a shorted capacitor of polar (Pca21) Hf0.5Zr0.5O2 (001) between RuAl(110) electrodes, 8 cation planes thick, ordered alloy, CsCl-type RuAl strained to fit the film, abrupt single-domain model, polarization counted from cubic fluorite, with 1/2 O removed for each outermost cation at its top interface
functional: PBEsol on r2SCAN+rVV10 geometries
remark: not checked against measurements
up-minus-down polarization difference in n-type SBH, averaged over both electrodes: 0.05 eV
[E(P↑) − E(P↓)]/A: 0.11 J m⁻²

capacitor stack at 0 V (film: wurtzite Al0.67Sc0.33N (0001), both electrodes: Ru (0001)), 8 cation planes thick, ordered alloy with zigzag chains of the rarer cation, hcp Ru strained to fit the film, abrupt single-domain model, with 1/3 N added for each outermost cation at its top interface
functional: RPBE on r2SCAN+rVV10 geometries
remark: not checked against measurements
up-minus-down polarization difference in n-type SBH, averaged over both electrodes: -0.18 eV
[E(P↑) − E(P↓)]/A: -1.15 J m⁻²